Crystal & Symmetry & Case & Functional & Remark & Result \\
\hline
tetragonal PuOF (plutonium oxyfluoride) & P4/nmm & (100) surface, 3.9 Å film & PBEsol & doubtful & density of states within about 0.2 eV of the Fermi level 1.859 states/eV per atom; spin polarisation near the Fermi level 100 % \\
GeSiC2 & Ama2 & (100) surface, 10.6 Å film & PBEsol & - & density of states within about 0.2 eV of the Fermi level 0.255 states/eV per atom \\
CaMgP & I4/mmm & (100) surface, 10.2 Å film & TASK & - & work function 2.93 eV \\
orthorhombic K$_3$NbO$_2$Se$_2$ & Fmm2 & - & r2SCAN & - & computed band gap 3.20 eV \\